Computed values

Compound & Case & Theory & Remark & +1/0 transition level above the VBM of bixbyite In$_2$O$_3$ [eV] \\
\hline
O vacancy in the near-interface region of amorphous Al$_2$O$_3$ on (001)-oriented bixbyite In$_2$O$_3$ & in the amorphous Al$_2$O$_3$, 5.2 Å away from interface 1 & HSE & one site in one model; one charge is only metastable; the defect moves or rebonds away from this site; this method missed its lab check & 4.15 \\